{"compound": "Sr8Ag", "space_group": "I4/mmm, #139", "method": "r²SCAN", "volume-specific absorption cross-section σ_abs/V of a small sphere in H₂O (400–700 nm) [μm²/μm³]": 68, "volume-specific absorption cross-section σ_abs/V of a small sphere in H₂O (700–1350 nm) [μm²/μm³]": 6.0}
{"compound": "La2Cu", "space_group": "I4/mmm, #139", "method": "r²SCAN", "volume-specific absorption cross-section σ_abs/V of a small sphere in H₂O (400–700 nm) [μm²/μm³]": 20, "volume-specific absorption cross-section σ_abs/V of a small sphere in H₂O (700–1350 nm) [μm²/μm³]": 4.7}